First-principles data

compound & space group & case & experiment & method & remark & result \\
\hline
triclinic Ga$_{16}$Cu$_{15}$KTe$_{32}$ & P1, triclinic & spin polarization neglected & - & HSEsol & - & volume 27.1 Å³/atom \\
rhombohedral Ca$_3$TeO$_6$ & R-3, rhombohedral & - & - & DFT-PBEsol & - & Wulff-shape surface energy Σγ_hkl A$_{hkl}$/ΣA_hkl 1.08 J m⁻²; Wulff area ratio A$_{hkl}$/A$_{total}$ for the dominant form 32 %; flatness of the Wulff polyhedron 1.03; particle elongation (Gibbs–Wulff construction) 1; sphericity of the Wulff shape 0.95; energy of formation for a particle 5 nanometres in size -2.364 eV/atom \\
monoclinic BiPbRbF$_6$ & Cm, monoclinic & - & - & r²SCAN+U & - & formation energy per atom -2.69 eV/atom \\
rhombohedral ScPd$_2$LiTe$_2$ & R-3m, rhombohedral & - & - & r²SCAN+rVV10 & - & net spin moment 0.00 Bohr magnetons per atom \\
YSiTe3 & P-1 & - & - & a fit to the RPA's screening (on r²SCAN's bands) & - & inverse screening length 1.17 Å⁻¹ \\
monoclinic SnNa$_3$Ge$_2$P$_3$ & Cm, monoclinic & (001) face & - & DFT-r2SCAN & - & surface formation energy 0.48 J m⁻² \\
triclinic Mg$_{16}$Sb$_8$N$_{23}$F & P1, triclinic & (201) face & - & DFT-r2SCAN & - & surface formation energy 1.35 J m⁻² \\
rhombohedral Rb$_{15}$Ag$_8$Tb$_8$CuCl$_{48}$ & R3m, rhombohedral & - & - & r²SCAN+rVV10 & - & formation energy per atom -2.11 eV/atom \\
Mg4Co2Rh5P6 & I4/mmm & - & - & DFT-r2SCAN & - & D$_{calc}$ 6.55 g cm⁻³; energy relative to competing phases 23 meV/atom; cohesive energy per atom 4.51 eV/atom; N(E$_F$) 0.28 per eV per atom \\
orthorhombic InBiBa$_2$S$_5$ & Pnma, orthorhombic & - & InBiBa2S5 (Cmc21): density = 5.118 g/cm³ (single crystal, 293 K, X-ray density, single-crystal X-ray diffraction) & r²SCAN+rVV10 & - & D$_{calc}$ 4.99 g cm⁻³; energy relative to competing phases 50 meV/atom; cohesive energy per atom 4.23 eV/atom \\
Pt7Zn & Fm-3m & (331) surface & - & DFT-r2SCAN & - & surface formation energy 1.90 J m⁻² \\
tetragonal Ti$_2$Ge & I4/mmm, tetragonal & - & - & DFT-r2SCAN & - & maximum local magnetic moment 0.59 Bohr magnetons; magnetisation μ$_{0M}$ 0.00 T; unsigned degree of spin polarisation at E$_F$ 0.00 %; energy of the lowest non-ferromagnetic order relative to the ferromagnetic state -10 meV per magnetic atom \\
monoclinic HgRb$_2$Se$_2$ & C2/m, monoclinic & - & - & r²SCAN+rVV10 & - & net spin moment 0.00 Bohr magnetons per atom \\
tetragonal GaPdBa$_2$O$_2$ & P4/nmm, tetragonal & - & - & DFT-r2SCAN & - & D$_{calc}$ 6.67 g cm⁻³; energy relative to competing phases 56 meV/atom; cohesive energy per atom 4.79 eV/atom; N(E$_F$) 0.14 per eV per atom \\
triclinic Mn$_7$Ag$_8$PoF$_{48}$ & P1, triclinic & - & - & DFT-r2SCAN & the magnetic order is undecided & maximum local magnetic moment 2.37 Bohr magnetons; magnetisation μ$_{0M}$ 0.18 T; energy of the lowest non-ferromagnetic order relative to the ferromagnetic state -1 meV per magnetic atom \\
triclinic Tm$_2$SiO$_5$ & P-1, triclinic & - & - & DFT-r2SCAN & - & formation energy per atom -3.71 eV/atom \\
orthorhombic Bi$_4$Pb$_2$InNi$_2$ & Pmn2$_1$, orthorhombic & - & - & DFT-r2SCAN & - & net spin moment 0.00 Bohr magnetons per atom \\
Sm12ScPd11AgSn11 & Amm2 & - & - & DFT-r2SCAN & - & B$_0$ 95 GPa \\
rhombohedral TlZr$_3$C$_2$S$_2$ & R-3m, rhombohedral & - & - & DFT-r2SCAN & - & net spin moment 0.00 Bohr magnetons per atom \\
tetragonal EuNdON & P4/mmm, tetragonal & - & - & DFT-r2SCAN & 4f moments left out & maximum local magnetic moment 6.55 Bohr magnetons; magnetisation μ$_{0M}$ 1.21 T; unsigned degree of spin polarisation at E$_F$ 82 %; energy of the lowest non-ferromagnetic order relative to the ferromagnetic state 4 meV per magnetic atom \\
orthorhombic Al$_2$MgSi$_2$O$_8$ & Cmce, orthorhombic & - & - & DFT-r2SCAN & - & formation energy per atom -3.08 eV/atom \\
monoclinic HfCs$_2$I$_4$Cl$_2$ & C2/m, monoclinic & - & - & DFT-HSE06 & - & theoretical smallest direct gap 3.19 eV; theoretical SOC-corrected band gap 3.06 eV \\
cesium zinc selenide (Cs₄ZnSe₃) & Pnma & - & - & r²SCAN+rVV10 & - & formation energy per atom -1.26 eV/atom \\
orthorhombic Pd$_3$K$_2$Se$_4$ & Fmmm, orthorhombic & - & - & DFT-r2SCAN & - & volume 25.9 Å³/atom \\